DFT results

## triclinic SrVO3 [P-1, #2], 300 K
r2SCAN+U results
lattice thermal conductivity (a): 3.2 W/(m K)
lattice thermal conductivity (b): 2.3 W/(m K)
lattice thermal conductivity (c): 2.2 W/(m K)

## cubic ordered Cd0.125Zn0.875Se [F-43m, #216]
r2SCAN results
electron Frohlich coupling: 0.385
electron polaron binding: 11 meV
electron polaron mass: 0.13 m_e
hole Frohlich coupling: 0.924
hole polaron binding: 28 meV
hole polaron mass: 0.92 m_e

## monoclinic Na3Y2ScSe6 [C2/m, #12], 600 K
r2SCAN+rVV10 results
median free path (heat carriers): 8.4 nm
median speed (heat carriers): 2.1 km/s
median lifetime (heat carriers): 4.1 ps

## tetragonal Na3WO4Cl [P4/nmm, #129]
r2SCAN results
vibrational free energy (50 K): 54 meV/atom
vibrational free energy (100 K): 51 meV/atom
vibrational free energy (200 K): 37 meV/atom
vibrational free energy (298 K): 13 meV/atom
vibrational free energy (600 K): -97 meV/atom
vibrational free energy (1000 K): -300 meV/atom

## Mg2Sn2As3P [C2]
r2SCAN + SOC results
undoped carriers of each sign (600 K): 1.7e+14 per cm³
undoped carriers of each sign (900 K): 1.8e+16 per cm³

## MoNi3 [Pmmn]
r2SCAN results
superconducting temperature at other mu star (0.10): 0.20 K
superconducting temperature at other mu star (0.16): 0.00 K

## monoclinic BiTeO4 [C2, #5]
r2SCAN results
rms displacement along one axis at 0 K (Bi): 0.033 Å
rms displacement along one axis at 0 K (Te): 0.032 Å
rms displacement along one axis at 0 K (O): 0.059 Å

## tetradymite-type Bi2Te2Se, Te 3d5/2 photoelectron line
HSE06 results
binding energy from the valence band top: 568.97 eV

## K2Ag2GeS4 [Fddd]
r2SCAN results
electronic permittivity: 4.78
ionic permittivity: 6.28
refractive index: 2.19
birefringence: 0.152
reflectance below the gap: 0.139
electronic polarisability: 29.9 Å³ per formula unit

## monoclinic Sr2In2O5 [C2/m, #12], conduction electrons
r2SCAN + SOC results
Seebeck coefficient at 600 K (doping 1e+18 per cm³): -427 μV/K
Seebeck coefficient at 600 K (doping 1e+19 per cm³): -235 μV/K
Seebeck coefficient at 600 K (doping 1e+20 per cm³): -83 μV/K

## Mg14CoVO16 [Pmmm]
r2SCAN+U results
mean phonon frequency (Mg): 346 cm-1
mean phonon frequency (Co): 225 cm-1
mean phonon frequency (V): 294 cm-1
mean phonon frequency (O): 444 cm-1

## monoclinic La4N2Te2S [C2/m, #12], conduction electrons
r2SCAN + SOC results
remark: The undoped crystal's own electrons and holes change the coefficient by 10 μV/K or more up to 10¹⁹ per cm³ at 900 K, and the second set's often at heavier doping and lower temperature too. Those values hang on the gap, and on giving electrons and holes the same relaxation time. r2SCAN usually makes a gap too narrow. HSE06 gives these bands a gap of 1.10 eV
Seebeck coefficient at 900 K (doping 1e+18 per cm³): -198 μV/K
Seebeck coefficient at 900 K (doping 1e+19 per cm³): -435 μV/K
Seebeck coefficient at 900 K (doping 1e+20 per cm³): -259 μV/K
Seebeck coefficient at 900 K (doping 1e+21 per cm³): -77 μV/K

## keatite (SiO2) [P43212, #96], holes
HSE06 + SOC results
remark: The holes are so heavy that they may hop rather than move in bands, which the calculation assumes
Seebeck coefficient at 600 K (doping 1e+18 per cm³): 812 μV/K
Seebeck coefficient at 600 K (doping 1e+19 per cm³): 614 μV/K
Seebeck coefficient at 600 K (doping 1e+20 per cm³): 416 μV/K
Seebeck coefficient at 600 K (doping 1e+21 per cm³): 216 μV/K

## orthorhombic Sr3BiO3Cl3 [Pnma, #62]
r2SCAN results
rms displacement along one axis at 0 K (Sr): 0.044 Å
rms displacement along one axis at 0 K (Bi): 0.034 Å
rms displacement along one axis at 0 K (O): 0.060 Å
rms displacement along one axis at 0 K (Cl): 0.064 Å

## AgCoF5 [C2/c]
r2SCAN+U and HSE06 results
highest polar longitudinal frequency: 689 cm-1

## orthorhombic Ti3O3N2 [Cmc21, #36], 600 K
r2SCAN results
lattice thermal conductivity (a): 4.8 W/(m K)
lattice thermal conductivity (b): 4.0 W/(m K)
lattice thermal conductivity (c): 4.4 W/(m K)

## orthorhombic RbClO4, holes
HSE06 + SOC results
remark: The holes are so heavy that they may hop rather than move in bands, which the calculation assumes
Seebeck coefficient at 300 K (doping 1e+18 per cm³): 832 μV/K
Seebeck coefficient at 300 K (doping 1e+19 per cm³): 634 μV/K
Seebeck coefficient at 300 K (doping 1e+20 per cm³): 436 μV/K
Seebeck coefficient at 300 K (doping 1e+21 per cm³): 240 μV/K

## InGeSbO6 [P42nm], at 600 K
r2SCAN results
frequency below which heat is carried (50%): 87 cm-1
frequency below which heat is carried (90%): 225 cm-1

## monoclinic Ag5Cr2F12 [C2/m, #12]
r2SCAN+U results
highest phonon frequency: 624 cm-1
highest longitudinal phonon frequency at gamma: 624 cm-1
mean phonon frequency: 232 cm-1
Debye temperature of the mean phonon frequency: 446 K
widest phonon gap: 6 cm-1
zero point energy: 43.2 meV/atom

## monoclinic GaAl2As3 [Cc, #9], 300 K
r2SCAN results
lattice thermal conductivity (a): 42 W/(m K)
lattice thermal conductivity (b): 38 W/(m K)
lattice thermal conductivity (c): 42 W/(m K)

## rhombohedral K2Sn(OH)6 [R-3, #148], conduction electrons
HSE06 + SOC results
Seebeck coefficient at 600 K (doping 1e+18 per cm³): -475 μV/K
Seebeck coefficient at 600 K (doping 1e+19 per cm³): -280 μV/K
Seebeck coefficient at 600 K (doping 1e+20 per cm³): -111 μV/K

## trigonal CsAl(SO4)2 [P-3m1, #164]
r2SCAN results
remark: has imaginary modes
most imaginary phonon frequency: -135 cm-1
highest phonon frequency: 1308 cm-1

## ScAuSi [P-6m2]
r2SCAN results
highest phonon frequency: 379 cm-1
mean phonon frequency: 194 cm-1
Debye temperature of the mean phonon frequency: 372 K
widest phonon gap: 45 cm-1
zero point energy: 36.0 meV/atom
isochoric specific heat at 298 K: 0.254 J/(g K)

## Ga2SbP [I-42d]
r2SCAN results
refractive indices for light polarised (across c): 3.499
refractive indices for light polarised (along c): 3.494